DFT results

At the r²SCAN level, cubic Co₂MoGa (No. 225) shows a bulk modulus K of 223 GPa.

At the r²SCAN+rVV10 level, Zn5(ClO4)(NO3)9 (P1) shows a bulk modulus K of 14 GPa.